First-principles data

Q: What does r2SCAN+rVV10 give for the reaction Zn(acnac)2* + 2 H* (on O) → Zn vacancy holding 2 H + Zn(acnac)2(g) (acnac = 4-iminopent-2-en-2-olate) at a top Zn atom (originally bonded to 3 O) on pristine wurtzite ZnO(10$\bar{1}$0) (1.34 nm² slab cell) (remark: not checked against measurements; a state may be metastable; crowded by its periodic images)?
A: The energy required for desorption of the etch product is 3.43 eV.

Task: estimate the r2SCAN+rVV10 result for the reaction Zr(TMEDA)* + 4 F* → ZrF4(TMEDA)(g) (TMEDA = tetramethylethylenediamine) at the added Zr atom (originally bonded to 6 F) on β-ZrF$_4$(100) decorated with a single ZrF$_4$ unit (1.54 nm² slab cell) (remark: not checked against measurements).
Answer: energy required for desorption of the etch product 2.88 eV